According to PBE, Hf5NbN6 (space group P-3m1) (-0.5% biaxial strain in the (0001) plane) has a density of states within about 0.4 eV of the Fermi level of 0.323 states/eV per atom, an energy relative to the unstrained cell of 0.964 meV/atom and a mean in-plane stress, positive in tension of -2.358 GPa.